First-principles data

* SnSc₂Se₄ (I4̄m2): DFT-PBEsol formation energy -1.2 eV per atom
* GaInSb₂Te₆, two-dimensional (2D) nanosheet: DFT (LDA) formation energy -0.1 eV per atom